formula & symmetry & case & method & remark & result \\
\hline
Mn10Ge3Si3 & P-62m & - & r2SCAN & - & density of states within about 0.4 eV of the Fermi energy 0.418 states/eV per atom; spin polarization ratio near the Fermi energy -22.76 %; max. atomic spin moment m$_{s}$ 3.434 μB \\
TiAu$_{2}$ & I4/mmm & W$_{Ti}$ defect, 1-in-9 replacement & PBEsol & - & density of states within about 0.4 eV of the Fermi energy 0.725 states/eV per atom; spin polarization ratio near the Fermi energy 15.05 %; net spin magnetization integrated over the cell 2.258 μB; max. atomic spin moment m$_{s}$ 0.389 μB \\
Mo$_{2}$ZnO$_{4}$ & P-1 & V$_{Mo}$[0] defect (site 2 of 2), cell size N$_{atoms}$ = 42 & PBEsol & - & density of states within about 0.4 eV of the Fermi energy 0.289 states/eV per atom \\
Pd$_{6}$NiAg & P4/mmm & Ag$_{Pd}$[0] defect (next to 4 Ag and 8 Pd), cell size N$_{atoms}$ = 32 & r2SCAN & - & density of states within about 0.4 eV of the Fermi energy 1.008 states/eV per atom; spin polarization ratio near the Fermi energy -40.26 %; net spin magnetization integrated over the cell 9.957 μB; max. atomic spin moment m$_{s}$ 1.043 μB \\
Ca2Pt7GaSi3 & I-4m2 & La substituting for Ca, 1 in 4 & PBEsol & - & density of states within about 0.4 eV of the Fermi energy 0.338 states/eV per atom \\
InSnSb & P3m1 & Pb$_{In}$ defect, 1-in-9 replacement & r2SCAN+rVV10 & doubtful & density of states within about 0.4 eV of the Fermi energy 0.476 states/eV per atom \\
La$_{2}$ScRh$_{4}$P$_{3}$ & P-4m2 & Sc$_{Rh}$[0] defect (site 1 of 3), cell size N$_{atoms}$ = 30 & HSE06 & - & density of states within about 0.4 eV of the Fermi energy 0.347 states/eV per atom \\
PtPd3In4 & R3 & - & r2SCAN+rVV10 & - & density of states within about 0.4 eV of the Fermi energy 0.283 states/eV per atom \\
Sc$_{2}$SbSe & R-3m & Mo$_{Sc}$ defect, 1-in-14 replacement & r2SCAN & - & density of states within about 0.4 eV of the Fermi energy 0.441 states/eV per atom \\
Mg$_{3}$Ni$_{5}$O$_{8}$ & R-3m & - & PBEsol & not the ground state; doubtful: the cells may be in different spin or electronic states, so their differences needn't come from the stated change & density of states within about 0.4 eV of the Fermi energy 0.095 states/eV per atom; spin polarization ratio near the Fermi energy -38.55 % \\
Zr$_{3}$CuAl$_{3}$Ge$_{2}$ & P-62m & Si$_{Ge}$ defect, 1-in-6 replacement & r2SCAN+D3(BJ)-ATM & - & density of states within about 0.4 eV of the Fermi energy 0.330 states/eV per atom \\
PuO$_{2}$ & Fm-3m & Li$_{i}$[0] defect, cell size N$_{atoms}$ = 24 & PBEsol+U & doubtful & density of states within about 0.4 eV of the Fermi energy 0.322 states/eV per atom; spin polarization ratio near the Fermi energy 100 % \\
Cd$_{3}$SbBr$_{3}$ & Pm-3m & - & mBEEF & - & density of states within about 0.4 eV of the Fermi energy 0.169 states/eV per atom \\
MoPdRh7 & Imm2 & - & r2SCAN & - & density of states within about 0.4 eV of the Fermi energy 0.952 states/eV per atom; mixing energy relative to MoPd$_{8}$ and MoRh$_{8}$ in the I4/mmm structure 14.71 meV/atom \\
TaNbW2Co12 & P3m1 & neutral W vacancy (site 2 of 2), 48-atom cell & PBEsol & - & density of states within about 0.4 eV of the Fermi energy 1.081 states/eV per atom; spin polarization ratio near the Fermi energy -11.27 %; net spin magnetization integrated over the cell 11.34 μB; max. atomic spin moment m$_{s}$ 0.997 μB \\
IrRh$_{2}$Al$_{8}$ & P1 & V$_{Al}$[0] defect (site 6 of 8), cell size N$_{atoms}$ = 33 & LDA & - & density of states within about 0.4 eV of the Fermi energy 0.341 states/eV per atom \\
ordered Ta$_{0.125}$Nb$_{0.875}$ & I4/mmm & V$_{Nb}$[0] defect (site 1 of 3), cell size N$_{atoms}$ = 32 & PBEsol & - & density of states within about 0.4 eV of the Fermi energy 1.351 states/eV per atom \\
ZrSnSe$_{4}$ & P-1 & - & rMS-RPBEl & - & density of states within about 0.4 eV of the Fermi energy 0.276 states/eV per atom \\
PdCuSn$_{2}$ & P-3m1 & Sn$_{Pd}$[0] defect, cell size N$_{atoms}$ = 36 & HSE06 & - & density of states within about 0.4 eV of the Fermi energy 0.285 states/eV per atom \\
Zr2MnIr2CuAl2 & P-4m2 & Pt substituting for Ir (site 1 of 2), 1 in 8 & r2SCAN+rVV10 & - & density of states within about 0.4 eV of the Fermi energy 0.405 states/eV per atom \\
Mo6MnTe6 & C2/m & neutral Te-on-Mo antisite (site 2 of 3), 26-atom cell & rVV10 & not the ground state & density of states within about 0.4 eV of the Fermi energy 0.438 states/eV per atom; spin polarization ratio near the Fermi energy -7.44 %; net spin magnetization integrated over the cell 9.086 μB; max. atomic spin moment m$_{s}$ 4.150 μB \\
TiCu$_{2}$Al & P4mm & Sc$_{Ti}$ defect (site 2 of 3), 1-in-12 replacement & PBEsol & - & density of states within about 0.4 eV of the Fermi energy 0.495 states/eV per atom \\
TiCu$_{2}$ & Fd-3m & Pd$_{Cu}$ defect, 1-in-16 replacement & v2-sregTM & - & density of states within about 0.4 eV of the Fermi energy 1.042 states/eV per atom; spin polarization ratio near the Fermi energy 32.23 %; net spin magnetization integrated over the cell 13.36 μB; max. atomic spin moment m$_{s}$ 1.072 μB \\
Mn3Cu3Se8 & R-3m & neutral Cu vacancy (6-fold site), 28-atom cell & r2SCAN+rVV10 & - & density of states within about 0.4 eV of the Fermi energy 0.512 states/eV per atom; spin polarization ratio near the Fermi energy 40.24 %; net spin magnetization integrated over the cell 17.2 μB; max. atomic spin moment m$_{s}$ 3.588 μB \\
YB6 & Pm-3m & - & optB88-vdW & - & density of states within about 0.4 eV of the Fermi energy 0.126 states/eV per atom \\
NiCuAl$_{2}$ & Fm-3m & Li$_{Cu}$ defect, 1-in-8 replacement & HSE06 & - & density of states within about 0.4 eV of the Fermi energy 0.177 states/eV per atom \\
Ti$_{4}$P$_{3}$ & I-43d & - & mBEEF & - & density of states within about 0.4 eV of the Fermi energy 0.677 states/eV per atom \\
Mg2Si & Pnma & Pb substituting for Mg (12-fold site), 1 in 16 & rev-vdW-DF2 & - & density of states within about 0.4 eV of the Fermi energy 0.246 states/eV per atom \\
TaWS$_{4}$ & Pmmn & Nb$_{Ta}$ defect, 1-in-4 replacement & LDA & - & density of states within about 0.4 eV of the Fermi energy 0.469 states/eV per atom \\
ScTi$_{4}$Rh$_{5}$ & P4/mmm & V$_{Ti}$[0] defect (14-fold site), cell size N$_{atoms}$ = 40 & r2SCAN-L & - & density of states within about 0.4 eV of the Fermi energy 0.987 states/eV per atom \\
PtNi3 & Cmmm & neutral H interstitial, 32-atom cell & GAM & - & density of states within about 0.4 eV of the Fermi energy 1.381 states/eV per atom; spin polarization ratio near the Fermi energy -75.13 %; net spin magnetization integrated over the cell 19.98 μB; max. atomic spin moment m$_{s}$ 0.789 μB \\
rutile VO$_{2}$ & - & Se$_{O}$ defect, 6.25% Se doping & PBEsol & - & density of states within about 0.4 eV of the Fermi energy 0.500 states/eV per atom; spin polarization ratio near the Fermi energy 37.93 %; net spin magnetization integrated over the cell 3.791 μB; max. atomic spin moment m$_{s}$ 1.037 μB \\